Simulation summary

[PET-OMat-S (machine-learned potential)] Ta2Nb6Co [Immm]: Ta8Co–Nb8Co mixing energy (I4/mmm endmembers as reference) = 9.328 meV per atom